| Crystal | Space group | Theory | Result |
|---|---|---|---|
| RhS2Sb3Se6 | C2/m | r²SCAN+D3(BJ) | mass per unit volume 5.764 g/cc; mean nearest-neighbor separation 2.556 Å; length of lattice vector a 12.76 Å; cell length b 7.497 Å; c-axis length 7.353 Å; conventional-cell β 124.5 degrees |
| MgHg2O3 | P1 | r²SCAN+D3(BJ) | mass per unit volume 9.395 g/cc; mean nearest-neighbor separation 2.040 Å; length of lattice vector a 3.319 Å; cell length b 5.950 Å; c-axis length 8.794 Å; mean separation ⟨d⟩ between mercury and its 2 closest neighbors 2.100 Å |